Q: What does r²SCAN+rVV10 give for Cd14SnSe16 (Cmm2)?
A: The net moment is 0.00 μB/atom.

Q: What does HSE06 give for Mg$_{31}$Pd$_{2}$Zr$_{15}$O$_{64}$ (magnesium palladium zirconium oxide) (P1, no. 1)?
A: The computed band gap with spin-orbit coupling is 2.59 eV.